Cs3AuF2 in Pmc21 by r2SCAN+rVV10 shifted to the HSE06 gap -> absorption threshold for vertical transitions at α = 1 μm⁻¹ 2.90 eV, calculated offset of the absorption onset above the band gap 0.02 eV, absorption threshold for vertical transitions at α = 10 μm⁻¹ 3.52 eV, direct absorption coefficient at 589 nm 0.00 per μm, maximum theoretical PV efficiency for a 0.5-micrometer-thick absorber (direct absorption only) 5.7 %
TiAs2O7 in P21/c, #14 by r2SCAN shifted to the HSE06 gap -> absorption threshold for vertical transitions at α = 1 μm⁻¹ 4.96 eV, calculated offset of the absorption onset above the band gap 0.19 eV, absorption threshold for vertical transitions at α = 10 μm⁻¹ 5.23 eV, direct absorption coefficient at 589 nm 0.00 per μm, maximum theoretical PV efficiency for a 0.5-micrometer-thick absorber (direct absorption only) 0.0 %
C20H20Br4I2N4 in P-1 by r2SCAN+rVV10 shifted to the HSE06 gap -> absorption threshold for vertical transitions at α = 1 μm⁻¹ 3.24 eV, calculated offset of the absorption onset above the band gap 0.09 eV, absorption threshold for vertical transitions at α = 10 μm⁻¹ 4.66 eV, direct absorption coefficient at 589 nm 0.00 per μm, maximum theoretical PV efficiency for a 0.5-micrometer-thick absorber (direct absorption only) 1.3 %
C2H4N4O2S2 in P21/c, #14 by r2SCAN+rVV10 shifted to the HSE06 gap -> absorption threshold for vertical transitions at α = 1 μm⁻¹ 4.30 eV, calculated offset of the absorption onset above the band gap 0.05 eV, absorption threshold for vertical transitions at α = 10 μm⁻¹ 4.34 eV, direct absorption coefficient at 589 nm 0.00 per μm, maximum theoretical PV efficiency for a 0.5-micrometer-thick absorber (direct absorption only) 0.0 %
Cu5(SeO3)4Cl2 in P21/c by r2SCAN shifted to the HSE06 gap -> absorption threshold for vertical transitions at α = 1 μm⁻¹ 3.42 eV, calculated offset of the absorption onset above the band gap 0.03 eV, absorption threshold for vertical transitions at α = 10 μm⁻¹ 3.58 eV, direct absorption coefficient at 589 nm 0.00 per μm, maximum theoretical PV efficiency for a 0.5-micrometer-thick absorber (direct absorption only) 1.6 %
TlPbLaBr6 in P-31c, #163 by r2SCAN shifted to the HSE06 gap with spin–orbit coupling -> absorption threshold for vertical transitions at α = 1 μm⁻¹ 3.89 eV, calculated offset of the absorption onset above the band gap 0.02 eV, absorption threshold for vertical transitions at α = 10 μm⁻¹ 4.27 eV, direct absorption coefficient at 589 nm 0.00 per μm, maximum theoretical PV efficiency for a 0.5-micrometer-thick absorber (direct absorption only) 0.1 %
Rb5GdO4 in Pmmn by r2SCAN+rVV10 shifted to the HSE06 gap -> absorption threshold for vertical transitions at α = 1 μm⁻¹ 3.99 eV, calculated offset of the absorption onset above the band gap 0.95 eV, absorption threshold for vertical transitions at α = 10 μm⁻¹ 4.59 eV, direct absorption coefficient at 589 nm 0.00 per μm, maximum theoretical PV efficiency for a 0.5-micrometer-thick absorber (direct absorption only) 0.4 %
Na2Pd3O7 in P-1, #2 by r2SCAN shifted to the HSE06 gap -> absorption threshold for vertical transitions at α = 1 μm⁻¹ 2.82 eV, calculated offset of the absorption onset above the band gap 0.08 eV, absorption threshold for vertical transitions at α = 10 μm⁻¹ 3.47 eV, direct absorption coefficient at 589 nm 0.00 per μm, maximum theoretical PV efficiency for a 0.5-micrometer-thick absorber (direct absorption only) 6.6 %
SrCo2(PO4)2·2H2O in C2/m, #12 by r2SCAN+U shifted to the HSE06 gap -> absorption threshold for vertical transitions at α = 1 μm⁻¹ 5.02 eV, calculated offset of the absorption onset above the band gap 0.40 eV, absorption threshold for vertical transitions at α = 10 μm⁻¹ 6.96 eV, direct absorption coefficient at 589 nm 0.00 per μm, maximum theoretical PV efficiency for a 0.5-micrometer-thick absorber (direct absorption only) 0.0 %
tetragonal YOF in P4/nmm, #129 by r2SCAN shifted to the HSE06 gap -> absorption threshold for vertical transitions at α = 1 μm⁻¹ 6.90 eV, calculated offset of the absorption onset above the band gap 0.26 eV, absorption threshold for vertical transitions at α = 10 μm⁻¹ 7.40 eV, direct absorption coefficient at 589 nm 0.00 per μm, maximum theoretical PV efficiency for a 0.5-micrometer-thick absorber (direct absorption only) 0.0 %
K2H2Po in C2/c, #15 by r2SCAN shifted to the HSE06 gap with spin–orbit coupling -> absorption threshold for vertical transitions at α = 1 μm⁻¹ 3.11 eV, calculated offset of the absorption onset above the band gap 0.02 eV, absorption threshold for vertical transitions at α = 10 μm⁻¹ 3.22 eV, direct absorption coefficient at 589 nm 0.00 per μm, maximum theoretical PV efficiency for a 0.5-micrometer-thick absorber (direct absorption only) 3.3 %
Rb2TeO3 in P-3, #147 by r2SCAN shifted to the HSE06 gap -> absorption threshold for vertical transitions at α = 1 μm⁻¹ 4.96 eV, calculated offset of the absorption onset above the band gap 0.18 eV, absorption threshold for vertical transitions at α = 10 μm⁻¹ 5.10 eV, direct absorption coefficient at 589 nm 0.00 per μm, maximum theoretical PV efficiency for a 0.5-micrometer-thick absorber (direct absorption only) 0.0 %
BiAlO3 in R-3, #148 by r2SCAN+rVV10 shifted to the HSE06 gap -> absorption threshold for vertical transitions at α = 1 μm⁻¹ 4.50 eV, calculated offset of the absorption onset above the band gap 0.43 eV, absorption threshold for vertical transitions at α = 10 μm⁻¹ 4.75 eV, direct absorption coefficient at 589 nm 0.00 per μm, maximum theoretical PV efficiency for a 0.5-micrometer-thick absorber (direct absorption only) 0.0 %
PbMg(SO4)2 in C2/m by r2SCAN shifted to the HSE06 gap -> absorption threshold for vertical transitions at α = 1 μm⁻¹ 6.56 eV, calculated offset of the absorption onset above the band gap 0.33 eV, absorption threshold for vertical transitions at α = 10 μm⁻¹ 6.62 eV, direct absorption coefficient at 589 nm 0.00 per μm, maximum theoretical PV efficiency for a 0.5-micrometer-thick absorber (direct absorption only) 0.0 %
C4H14Br2N2NiO6 in P21/c, #14 by r2SCAN+U+rVV10 shifted to the HSE06 gap -> absorption threshold for vertical transitions at α = 1 μm⁻¹ 5.97 eV, calculated offset of the absorption onset above the band gap 0.06 eV, absorption threshold for vertical transitions at α = 10 μm⁻¹ 6.46 eV, direct absorption coefficient at 589 nm 0.00 per μm, maximum theoretical PV efficiency for a 0.5-micrometer-thick absorber (direct absorption only) 0.0 %
C32H28Cl2CuN4 in P-1, #2 by r2SCAN+rVV10 shifted to the HSE06 gap -> absorption threshold for vertical transitions at α = 1 μm⁻¹ 3.87 eV, calculated offset of the absorption onset above the band gap 0.83 eV, absorption threshold for vertical transitions at α = 10 μm⁻¹ 4.79 eV, direct absorption coefficient at 589 nm 0.00 per μm, maximum theoretical PV efficiency for a 0.5-micrometer-thick absorber (direct absorption only) 0.7 %
Cs2TlIBr2 in I4/mmm by r2SCAN shifted to the HSE06 gap with spin–orbit coupling -> absorption threshold for vertical transitions at α = 1 μm⁻¹ 3.07 eV, calculated offset of the absorption onset above the band gap 0.00 eV, absorption threshold for vertical transitions at α = 10 μm⁻¹ 3.64 eV, direct absorption coefficient at 589 nm 0.00 per μm, maximum theoretical PV efficiency for a 0.5-micrometer-thick absorber (direct absorption only) 3.8 %
NiInGaO4 in Imma, #74 by r2SCAN+U shifted to the HSE06 gap -> absorption threshold for vertical transitions at α = 1 μm⁻¹ 3.94 eV, calculated offset of the absorption onset above the band gap 1.07 eV, absorption threshold for vertical transitions at α = 10 μm⁻¹ 4.63 eV, direct absorption coefficient at 589 nm 0.00 per μm, maximum theoretical PV efficiency for a 0.5-micrometer-thick absorber (direct absorption only) 0.4 %
Sr3Sc2TeO9 in P-3m1, #164 by r2SCAN shifted to the HSE06 gap -> absorption threshold for vertical transitions at α = 1 μm⁻¹ 5.47 eV, calculated offset of the absorption onset above the band gap 0.39 eV, absorption threshold for vertical transitions at α = 10 μm⁻¹ 6.09 eV, direct absorption coefficient at 589 nm 0.00 per μm, maximum theoretical PV efficiency for a 0.5-micrometer-thick absorber (direct absorption only) 0.0 %
BaTi2(P2O7)2 in C2/c, #15 by r2SCAN+U shifted to the HSE06 gap -> absorption threshold for vertical transitions at α = 1 μm⁻¹ 3.31 eV, calculated offset of the absorption onset above the band gap 0.35 eV, absorption threshold for vertical transitions at α = 10 μm⁻¹ 5.99 eV, direct absorption coefficient at 589 nm 0.00 per μm, maximum theoretical PV efficiency for a 0.5-micrometer-thick absorber (direct absorption only) 1.3 %
CsSc(CO3)2 in C2/c by r2SCAN shifted to the HSE06 gap -> absorption threshold for vertical transitions at α = 1 μm⁻¹ 6.00 eV, calculated offset of the absorption onset above the band gap 0.53 eV, absorption threshold for vertical transitions at α = 10 μm⁻¹ 6.61 eV, direct absorption coefficient at 589 nm 0.00 per μm, maximum theoretical PV efficiency for a 0.5-micrometer-thick absorber (direct absorption only) 0.0 %
CsLaMgSe3 in Cmcm by r2SCAN+rVV10 shifted to the HSE06 gap -> absorption threshold for vertical transitions at α = 1 μm⁻¹ 3.49 eV, calculated offset of the absorption onset above the band gap 0.12 eV, absorption threshold for vertical transitions at α = 10 μm⁻¹ 3.83 eV, direct absorption coefficient at 589 nm 0.00 per μm, maximum theoretical PV efficiency for a 0.5-micrometer-thick absorber (direct absorption only) 1.3 %
β-Cu(H2PO2)2 by r2SCAN+rVV10 shifted to the HSE06 gap -> absorption threshold for vertical transitions at α = 1 μm⁻¹ 4.31 eV, calculated offset of the absorption onset above the band gap 0.04 eV, absorption threshold for vertical transitions at α = 10 μm⁻¹ 4.37 eV, direct absorption coefficient at 589 nm 0.00 per μm, maximum theoretical PV efficiency for a 0.5-micrometer-thick absorber (direct absorption only) 0.0 %
AgMnPO4 in P-1, #2 by r2SCAN+U shifted to the HSE06 gap -> absorption threshold for vertical transitions at α = 1 μm⁻¹ 4.14 eV, calculated offset of the absorption onset above the band gap 0.85 eV, absorption threshold for vertical transitions at α = 10 μm⁻¹ 6.05 eV, direct absorption coefficient at 589 nm 0.00 per μm, maximum theoretical PV efficiency for a 0.5-micrometer-thick absorber (direct absorption only) 0.2 %